the reaction RhCp(CO)2* → RhCp(CO)* + CO* on Rh(211) precovered with 11.2 H per nm², 1.78 nm² cell / optB88-vdW//rev-vdW-DF2 (remark: the same calculation in rev-vdW-DF2 missed its lab check on clean surfaces' barriers) / ETS − E(gas-phase reactant) -3.16 eV / coverage-induced shift of the transition-state energy from its clean-surface value, both relative to the gas phase 1.32 eV
reaction Ir(EtCp)(chd)* → Ir(cyclo[CH2CHCHCHCHCH])(EtCp)* + H* on Ir(100), chd: 1,3-cyclohexadiene / rev-vdW-DF2 (remark: this method missed its lab check) / ETS − E(gas-phase reactant) -0.90 eV
the reaction CH3CH2OH* → CH3CHOH* + H* on Ru(0001) precovered with 9.8 CO per nm², 1.02 nm² cell / r²SCAN+rVV10//rev-vdW-DF2 (remark: the same calculation in rev-vdW-DF2 missed its lab check on clean surfaces' barriers; the barrier may be too high, as the path starts above the reactants' lowest state; any barrier to entering the layer is left out) / ETS − E(gas-phase reactant) 0.06 eV
step 1,3-cyclohexadiene* → cyclo[CH2CHCHCHCHCH]* + H* on Mo(110) bearing a precoverage of 10.7 O atoms per nm², 1.12 nm² cell, chd: 1,3-cyclohexadiene / r²SCAN+rVV10//rev-vdW-DF2 (remark: the same calculation in rev-vdW-DF2 missed its lab check on clean surfaces' barriers; the layer has a lower arrangement that the search missed; the layer rearranges into a higher form than its reference, and a lower one may exist; any barrier to entering the layer is left out) / ETS − E(gas-phase reactant) -2.08 eV